Calculated properties

r²SCAN+rVV10 gives potassium lithium oxide (KLi3O2) in No. 164 a magnetic moment per atom of 0.00 Bohr magnetons per atom.
r²SCAN+rVV10 gives the Ta-W-Pb compound Ta5WPb in No. 129 a magnetic moment per atom of 0.00 Bohr magnetons per atom.
r²SCAN+rVV10 gives NbSe2Br2 in C2/m a magnetic moment per atom of 0.00 Bohr magnetons per atom.
r²SCAN+rVV10 predicts that TbNa3ICl5 in No. 158 (remark: 4f moments left out) has a magnetic moment per atom of 0.00 Bohr magnetons per atom.
r²SCAN+rVV10 gives half-Heusler BiAuYb a magnetic moment per atom of 0.00 Bohr magnetons per atom.
r²SCAN+rVV10 predicts that LiBaHTe in P3m1 has a magnetic moment per atom of 0.00 Bohr magnetons per atom.
r²SCAN+rVV10 predicts that sodium lead fluoride (Na2PbF6) in No. 148 has a magnetic moment per atom of 0.00 Bohr magnetons per atom.
DFT (PBEsol) gives titanium copper germanide (TiCuGe2) in No. 129 a magnetic moment per atom of 0.00 Bohr magnetons per atom.
optB86b-vdW predicts that Zr3ICl2 in No. 12 has a magnetic moment per atom of 0.00 Bohr magnetons per atom.
r2SCAN meta-GGA predicts that α-AlTi3C2 has a magnetic moment per atom of 0.00 Bohr magnetons per atom.
DFT (PBE) gives C15 BiAu2 a magnetic moment per atom of 0.00 Bohr magnetons per atom.
DFT (PBE) predicts that Ni3Ga4 in P4/mmm has a magnetic moment per atom of 0.00 Bohr magnetons per atom.